At the MS1 level, the (001) surface plane of N1 Zr2 [I41/amd, tetragonal] (9.5 Å thick film) shows a work function Φ of 3.18 eV.

At the mBEEF level, Cd_Al in Al2 Co2 Si1 [P-3m1, trigonal] (1 of 12 replaced) shows an electronic density of states near the Fermi level (within about 0.4 eV) of 0.590 states/eV per atom.

According to HSE06 hybrid DFT, the (001) surface plane of Ge2 Si3 [C2/c, monoclinic] (12.4 Å layer with hydrogen surface passivation) has a calculated smallest valence-to-conduction band gap at the same k-point of 2.105 eV.

At the GGA-PBEsol level, a neutral Zn vacancy (next to 6 Hf, 3 In and 2 Zn) in Hf2Zn3In [Fmmm] (36-atom cell, from the pure elements) shows an E_form of 1.99 eV.

According to r²SCAN+D3(BJ), an ultrathin sheet of B1 Nb1 Se1 [R-3m, rhombohedral] (2 monolayers) has an average nearest-neighbor distance of 2.295 Å, a vertical height h between the lowest and highest atoms of 16.57 Å and a mean interlayer d-spacing of 9.888 Å.

According to DFT-LDA, Sb_Si in Ge1 Si1 Zr3 [C2/m, monoclinic] (1 of 6 replaced) has an electronic density of states near the Fermi level (within about 0.4 eV) of 0.707 states/eV per atom.

According to r2SCAN meta-GGA, a film, in (110) orientation, of Ir4 Mg1 (≈13-Å-thick layer, film plane {210} in the underlying cubic frame, outermost Ir exchanged for Cu) has a work function Φ of 4.92 eV.

According to GGA-PBEsol, Co1 Cr3 [Cmcm, orthorhombic] (remark: doubtful) has a heat of formation of 0.10 eV atom⁻¹.

At the HSE06 hybrid DFT level, neutral V_Al (site 3 of 3) in Al3 As1 Ga3 N5 [P3m1, trigonal] (simulation box of 48 atoms) shows an electronic density of states near the Fermi level (within about 0.4 eV) of 0.065 states/eV per atom.

At the GGA-PBEsol level, neutral V_Ta in Mo1 Ta2 W5 [Pbam, orthorhombic] (vs. pure elements, 32 atoms/cell) shows an E_form of 5.04 eV.

At the r2SCAN meta-GGA level, neutral V_Ba in Au2 Ba1 Ca1 Mg1 [I-4m2, tetragonal] (simulation box of 25 atoms) shows an electronic density of states near the Fermi level (within about 0.4 eV) of 0.574 states/eV per atom.

At the GGA-PBEsol level, Mn_Ti in As1 Rh1 Ti1 [P31m, trigonal] (1 of 9 replaced) shows an electronic density of states near the Fermi level (within about 0.4 eV) of 0.744 states/eV per atom, a spin polarisation near the Fermi level of 2.82 %, a total spin moment per cell of 3.041 μ_B and a highest spin magnetic moment among all atomic sites of 3.467 μ_B.

At the HSE06 hybrid DFT level, neutral Au_Ca (next to 2 Au and 14 Zn) in Au2 Ca3 Zn9 [C2/m, monoclinic] (vs. pure elements, 28 atoms/cell) (remark: doubtful: it includes the strain energy of another functional's geometry) shows an E_form of 1.37 eV.

At the HSE06 hybrid DFT level, the (10-11) surface plane of Br2 Zr1 [R-3, rhombohedral] (14.5 Å thick film) (remark: doubtful: the cells may differ in a second way, such as a distortion that only some of them made, so their differences needn't come from the stated change) shows a calculated band gap of 0.72 eV.

At the r2SCAN meta-GGA level, C2 Ge5 Si9 [Cm, monoclinic] shows a lattice parameter along the a axis of 6.479 Å, a b-axis length of 3.742 Å and a unit cell dimension c of 24.60 Å.

According to r²SCAN+SOC, neutral Si_i in Ca2 Pt3 Si4 Zn1 [P-4m2, tetragonal] (vs. pure elements, 40 atoms/cell) (remark: doubtful: it includes the strain energy of another functional's geometry) has an E_form of 2.74 eV.